First-principles data

| formula | method | remark | thermochemical threshold energy at 0 K [eV] |
|---|---|---|---|
| gas-phase dissociative ionization e⁻ + Zn(iPr)2 → Zn(iPr)⁺ + iPr + 2 e⁻ | PBE0-D3(BJ)//ωB97X-D3(BJ) | not checked against measurements | 9.10 |
| gas-phase dissociative ionization e⁻ + ZnMe(NCO) → Zn(NCO)⁺ + CH3 + 2 e⁻ | r²SCAN-D4//ωB97X-D3(BJ) | not checked against measurements | 12.15 |
| gas-phase ion-pair formation e⁻ + Si(iPr)Cl2 → Si(iPr)Cl⁺ + Cl⁻ + e⁻ | CCSD(T)//ωB97X-D3(BJ) | not checked against measurements | 8.09 |
| the gas-phase dissociative ionization e⁻ + Mo(CO)2(PH3) → Mo(CO)(PH3) + CO⁺ + 2 e⁻ | PBE0-D3(BJ)//ωB97X-D3(BJ) | not checked against measurements; a ground state's spin is unsure | 16.66 |